DFT results

| Compound | System | Method | Remark | Core-level Rh 3d5/2 binding energy (from the Fermi level, calibrated to one measured line) [eV] | Core-level Rh 3d5/2 binding-energy shift (relative to the substrate's own line) [eV] |
|---|---|---|---|---|---|
| bare Rh(111) | surface Rh atom (bonded to 9 Rh, and to C and Al of the adsorbate; 0.2 Å above the adsorbate-free surface's top heavy atom; one of 2 alike) beside intact adsorbed AlHMe2, coverage 1.01 per nm² | PBEsol ΔSCF on r2SCAN+rVV10 geometries | its lab check passed, but had no case like this; at best metastable, as a reacted form is lower | 307.13 | -0.09 |